Calculations on Cs2KBi2Br9 (space group P-3m1) with r2SCAN+rVV10 yield an energy above the hull (EAH) of 28 meV/atom, a cohesive energy of 2.87 eV per atom, a theoretical density of 4.58 g/cm^3 and a spin-orbit-corrected formation energy per atom of -1.324 eV per atom.